Calculations on the reaction [C6H5O]* + Hf(NMe2)4 → NMe2* + [C6H5O]Hf(NMe2)3 (Hf(NMe2)4 = tetrakis(dimethylamido)hafnium) at a full inhibitor layer of phenol (bound by phenol → C6H5O* + H*; 1.7 per nm²), less one molecule per cell, on a-Si₃N₄ surface bearing 4.3 NH₂ groups and 4.3 NH groups per nm² (1.16 nm² periodic slab, gas held at 10 Pa) with transition-state theory on r2SCAN+rVV10 (remark: not checked against measurements; from a constrained structure, not a true saddle; its edge-sharing tetrahedra may be unusually reactive; one patch of a glass that a learned potential made; the slab has a lower form; with estimated vibrations) yield a log10 of the prefactor of the reaction from the adsorbed state in s⁻¹ at 250 °C of 13.1 and a decadic logarithm of the rate coefficient in s⁻¹ for reaction out of the adsorbed state at 250 °C of 0.3. Calculations on the reaction Ru(tmm)(CO)3 → C7H5O3Ru* + H* (by C-H scission; Ru(tmm)(CO)3 = tricarbonyl(trimethylenemethane)ruthenium) at a full inhibitor layer of butylsilane (bound by SiH3(nBu) → SiC4H10* + H2; 6.3 per nm²), less one molecule per cell, on bare Ru(0001) (1.57 nm² cell, gas at 10 Pa) with transition-state theory on r2SCAN+rVV10 (remark: not checked against measurements; from a constrained structure, not a true saddle; the inhibitors move aside, over an unknown barrier; the reference layer relaxed to a lower form; with estimated vibrations) yield a log10 of the prefactor of the reaction from the adsorbed state in s⁻¹ at 250 °C of 12.5 and a decadic logarithm of the rate coefficient in s⁻¹ for reaction out of the adsorbed state at 250 °C of -30.9. Calculations on the reaction Mo(cht)(CO)3 → C10H7MoO3* + H* (by C-H scission; Mo(cht)(CO)3 = tricarbonyl(cycloheptatriene)molybdenum) at a full inhibitor layer of butanal (bound by butanal → C4H7O* + ½ H2; 4.0 per nm²) on bare W(110) (1.48 nm² cell, gas at 10 Pa) with transition-state theory on r2SCAN+rVV10 (remark: not checked against measurements; with estimated vibrations) yield a log10 of the prefactor of the reaction from the adsorbed state in s⁻¹ at 250 °C of 9.4 and a decadic logarithm of the rate coefficient in s⁻¹ for reaction out of the adsorbed state at 250 °C of -14.1. With transition-state theory on r2SCAN+rVV10, we obtain for the reaction RuO4 → RuO3* + O* at a full inhibitor layer of butyltrihydroxysilane (bound by Si(nBu)(OH)3 → SiC4H11O3* + ½ H2; 5.4 per nm²) on clean Cu(111) surface (1.48 nm² periodic slab, gas held at 10 Pa) (remark: not checked against measurements; a higher saddle may lie on the way; from a constrained structure, not a true saddle; the inhibitors move aside, over an unknown barrier; the reference layer relaxed to a lower form; with estimated vibrations) a log10 of the prefactor of the reaction from the adsorbed state in s⁻¹ at 250 °C of 11.6 and a decadic logarithm of the rate coefficient in s⁻¹ for reaction out of the adsorbed state at 250 °C of -6.0. With transition-state theory on r2SCAN+rVV10, we obtain for the reaction SiMe3(NEt2) → SiMe3* + NEt2* (with one of the surface's OH pulled off it and onto the Si, so that the unit has no bond to the surface; SiMe3(NEt2) = (diethylamino)trimethylsilane) on amorphous HfO₂ surface bearing 6.7 OH groups per nm² (1.19 nm² periodic slab, gas held at 10 Pa) (remark: this method missed its lab check on sticking probabilities; one patch of a glass that a learned potential made; with estimated vibrations) a log10 of the prefactor of the reaction from the adsorbed state in s⁻¹ at 250 °C of 11.0 and a decadic logarithm of the rate coefficient in s⁻¹ for reaction out of the adsorbed state at 250 °C of -4.7. With transition-state theory on r2SCAN+rVV10, we obtain for the reaction [C5H7N2]* + Mo(CO)6 → [C5H7N2]Mo(CO)5* + CO at a full inhibitor layer of 1,3-dimethylimidazol-2-ylidene (bound by IMe → C5H7N2* + ½ H2; 3.4 per nm²) on bare TiN(100) (1.78 nm² cell, gas at 10 Pa) (remark: not checked against measurements; from a constrained structure, not a true saddle; its electronic state is in doubt; the adsorbed precursor is ionized, so this holds only at about one per cell; with estimated vibrations) a log10 of the prefactor of the reaction from the adsorbed state in s⁻¹ at 250 °C of 10.6 and a decadic logarithm of the rate coefficient in s⁻¹ for reaction out of the adsorbed state at 250 °C of -20.9. With transition-state theory on r2SCAN+rVV10, we obtain for the reaction [C2H3O2]* + Ru(tmm)(CO)3 → [C2H3O2]Ru(tmm)(CO)2* + CO (Ru(tmm)(CO)3 = tricarbonyl(trimethylenemethane)ruthenium) at a full inhibitor layer of acetic acid (bound by AcOH + OH* → C2H3O2* + H2O; 4.1 per nm²) on amorphous MoO3 with 4.1 OH per nm² (a model of molybdenum's native oxide) (1.46 nm² cell, gas at 10 Pa) (remark: not checked against measurements; a structure isn't fully relaxed; from a constrained structure, not a true saddle; one patch of a glass that a learned potential made; the reference layer relaxed to a lower form; with estimated vibrations) a log10 of the prefactor of the reaction from the adsorbed state in s⁻¹ at 250 °C of 14.0 and a decadic logarithm of the rate coefficient in s⁻¹ for reaction out of the adsorbed state at 250 °C of -3.4. Calculations on the reaction Mo(CO)6 → Mo(CO)5* + CO* at a full inhibitor layer of octylphosphonic acid (bound by OctPO3H2 → PC8H18O3* + ½ H2; 5.9 per nm²) on clean Mo(110) surface (1.54 nm² periodic slab, gas held at 10 Pa) with transition-state theory on r2SCAN+rVV10 (remark: not checked against measurements; from a constrained structure, not a true saddle; the inhibitors move aside, over an unknown barrier; with estimated vibrations) yield a log10 of the prefactor of the reaction from the adsorbed state in s⁻¹ at 250 °C of 9.0 and a decadic logarithm of the rate coefficient in s⁻¹ for reaction out of the adsorbed state at 250 °C of -121.7. Calculations on the reaction O-H* + Ru(EtCp)(dmpd) → O-Ru(dmpd)* + EtCpH (Ru(EtCp)(dmpd) = (2,4-dimethylpentadienyl)(ethylcyclopentadienyl)ruthenium) on amorphous Ta₂O₅ surface bearing 4.7 OH groups per nm² (1.27 nm² periodic slab, gas held at 10 Pa) with transition-state theory on r2SCAN+rVV10 (remark: this method missed its lab check on sticking probabilities; one patch of a glass that a learned potential made; the saddle may be that of another motion; the slab has a lower form) yield a log10 of the prefactor of the reaction from the adsorbed state in s⁻¹ at 250 °C of 12.4 and a decadic logarithm of the rate coefficient in s⁻¹ for reaction out of the adsorbed state at 250 °C of -1.4. With transition-state theory on r2SCAN+rVV10, we obtain for the reaction Ru(tmm)(CO)3 → Ru(tmm)(CO)2* + CO (Ru(tmm)(CO)3 = tricarbonyl(trimethylenemethane)ruthenium) at a full inhibitor layer of (dimethylamino)dimethyl(octyl)silane (bound by SiMe2(nOct)(NMe2) + H* → SiC10H23* + C2H7N; 2.8 per nm²) on amorphous SiO₂ surface bearing 4.1 OH groups per nm² (1.45 nm² periodic slab, gas held at 10 Pa) (remark: not checked against measurements; from a constrained structure, not a true saddle; one patch of a glass that a learned potential made; the slab has a lower form; with estimated vibrations) a log10 of the prefactor of the reaction from the adsorbed state in s⁻¹ at 250 °C of 11.9 and a decadic logarithm of the rate coefficient in s⁻¹ for reaction out of the adsorbed state at 250 °C of -28.0. With transition-state theory on r2SCAN+rVV10, we obtain for the reaction O-H* + MoO2Cl2 → O-MoO2Cl* + HCl at a full inhibitor layer of butylphosphonic acid (bound by BuPO3H2 + OH* → PC4H10O3* + H2O; 1.4 per nm²), less one molecule per cell, on amorphous WO₃ slab with a surface OH density of 4.1 per nm², modeling the native oxide on tungsten (1.46 nm² periodic slab, gas held at 10 Pa) (remark: not checked against measurements; a lower path may exist; from a constrained structure, not a true saddle; one patch of a glass that a learned potential made; the constraint may raise the top; with estimated vibrations) a log10 of the prefactor of the reaction from the adsorbed state in s⁻¹ at 400 °C of 13.2 and a decadic logarithm of the rate coefficient in s⁻¹ for reaction out of the adsorbed state at 400 °C of 6.9. With transition-state theory on r2SCAN+rVV10, we obtain for the reaction Ru(tmm)(CO)3 → Ru(tmm)(CO)2* + CO* (Ru(tmm)(CO)3 = tricarbonyl(trimethylenemethane)ruthenium) at a full inhibitor layer of butanal (bound by butanal → C4H7O* + ½ H2; 6.1 per nm²), less one molecule per cell, on clean Co(0001) surface (1.47 nm² periodic slab, gas held at 10 Pa) (remark: not checked against measurements; from a constrained structure, not a true saddle; the inhibitors move aside, over an unknown barrier; the reference layer relaxed to a lower form; the top may be a constrained point on the way into the layer; with estimated vibrations) a log10 of the prefactor of the reaction from the adsorbed state in s⁻¹ at 250 °C of 12.1 and a decadic logarithm of the rate coefficient in s⁻¹ for reaction out of the adsorbed state at 250 °C of -9.8. With transition-state theory on r2SCAN+rVV10, we obtain for the reaction Si-H* + MoCl5 → Si-Cl* + MoHCl4 on H/Si₀.₅Ge₀.₅(100)-(2×1) (two H per dimer, one on each atom) (1.22 nm² periodic slab, gas held at 10 Pa) (remark: this method missed its lab check on sticking probabilities; one random arrangement of the alloy; the saddle may be that of another motion; with estimated vibrations) a log10 of the prefactor of the reaction from the adsorbed state in s⁻¹ at 250 °C of 12.3 and a decadic logarithm of the rate coefficient in s⁻¹ for reaction out of the adsorbed state at 250 °C of 6.6.